With PET-OMAD-S (machine-learned potential), we obtain for ordered Ga₀.₅Al₀.₅Sb₀.₇₅P₀.₂₅ [P3m1] (remark: doubtful: the cell and its end members may not have kept one structure) an energy relative to the composition-weighted average of GaAlP₂ and GaAlSb₂ in their P3m1 forms of 38.81 meV/atom.